{"compound": "ScAuSn", "space_group": "P6_3mc", "method": "AM05", "calculated bandgap [eV]": 0.00}
{"compound": "La6CO5 (010)", "space_group": "C2/m", "system": "5.5 Å thick film", "method": "HSE06", "calculated bandgap [eV]": 0.00}
{"compound": "TiMoSe4", "space_group": "Cm", "system": "two-dimensional (2D) nanosheet, 2 monolayers", "method": "rVV10", "calculated bandgap [eV]": 0.00}
{"compound": "UAg2Tl2Se4 (010)", "space_group": "C2/m", "system": "4.2 Å thick film", "method": "r²SCAN", "calculated bandgap [eV]": 0.92}